Computed values

r²SCAN+rVV10 predicts that the reaction O-H* + CoCp2 → O-Co(C5H5)* + CpH (CoCp2 = bis(cyclopentadienyl)cobalt) at a full inhibitor layer of bis(dimethylamino)dimethylsilane (bound by SiMe2(NMe2)2 + H* → SiC4H12N* + C2H7N; 2.1 per nm²) on a-SiO2 slab with 4.1 surface OH per nm² (lateral cell area: 1.45 nm²) (remark: one patch of a glass that a learned potential made; the slab has a lower form) has a reacting H-C distance at the transition state of 1.37 Å, a reacting Co-O distance at the transition state of 2.09 Å, a reacting O-H distance at the transition state of 1.22 Å, a reacting Co-C distance at the transition state (shortest of 5) of 2.17 Å and a reacting Co-C distance at the transition state (longest of 5) of 3.17 Å.